First-principles data

Q: What does DFT-HSE06 give for Ba2BiBr in R-3m (-3% biaxial strain in the (0001) plane)?
A: The strain normal to the (0001) plane is 3.294 %.

Task: estimate the r2SCAN+D3(BJ) result for Bi3S4 in #166 ((0001)-plane biaxial strain: +1.6%).
Answer: strain normal to the (0001) plane -2.266 %

Q: What does DFT-r2SCAN give for ordered Si0.5Sn0.5 in #186 ((0001)-plane biaxial strain: +3%)?
A: The strain normal to the (0001) plane is -0.926 %.

Task: estimate the r2SCAN+rVV10 result for HfPt2Se5Te in #156 ((0001)-plane biaxial strain: -0.75%).
Answer: strain normal to the (0001) plane 1.099 %